Simulation summary

Within r²SCAN, S trapped at a vacancy of Si in MoSi2 (space group I4/mmm) (remark: not checked against measurements) is found to have a log10 of the vacancies per host atom needed to trap half of the S (100 °C) of -97.9, a log10 of the vacancies per host atom needed to trap half of the S (400 °C) of -54.2 and a log10 of the vacancies per host atom needed to trap half of the S (800 °C) of -34.0.
The bound vacancy–sulfur pair in tantalum metal (space group P4$_2$/mnm) (the lowest of the inequivalent Ta sites) was studied in PBEsol on rescaled r²SCAN geometries (remark: not checked against measurements; includes the vacancy's move to another kind of site), where its log10 of the vacancies per host atom needed to trap half of the S (100 °C) equals -44.2, its log10 of the vacancies per host atom needed to trap half of the S (400 °C) equals -24.7 and its log10 of the vacancies per host atom needed to trap half of the S (800 °C) equals -15.7.